{"compound": "LaCu2Zn4", "space_group": "I4/mmm", "system": "Ca substituting for La, 1 in 4", "method": "HSE06", "substitution energy [eV]": 0.35}
{"compound": "orthorhombic ScNbCo2Sb2", "space_group": "Pmn21, #31", "system": "(010) surface plane, 8.4 Å slab", "method": "PBEsol+DMFT", "largest lasting moment of a d shell in the paramagnet [μB]": 0.125, "largest instantaneous moment of a d shell [μB]": 1.752}
{"compound": "rhombohedral ordered Ga0.4Al0.6", "space_group": "R-3m, #166", "system": "(10-11) surface plane, 7.5 Å slab", "method": "MGGAC", "work function [eV]": 4.39}
{"compound": "tetragonal Sc2NiIn", "space_group": "P4/mmm, #123", "system": "(110) surface plane, 11.2 Å slab", "method": "PBEsol", "density of states within about 0.2 eV of the Fermi level [states/eV per atom]": 0.784}
{"compound": "tetragonal Nb2In5", "space_group": "P4/mbm, #127", "method": "r2SCAN+D3(BJ)", "energy of formation [eV/atom]": -0.14}
{"compound": "monoclinic Zn3Sn2SiO9", "space_group": "C2, #5", "method": "PBEsol+D3", "remark": "doubtful", "hole mass (harmonic mean over directions) [m_e]": 1.859}
{"compound": "orthorhombic TaNb2Ru5", "space_group": "Pbam, #55", "system": "(100) surface plane, 13.5 Å slab", "method": "LDA", "work function [eV]": 4.08}
{"compound": "tetragonal W5Mo", "space_group": "P4/mmm, #123", "method": "r2SCAN", "density of states within about 0.4 eV of the Fermi level [states/eV per atom]": 0.447}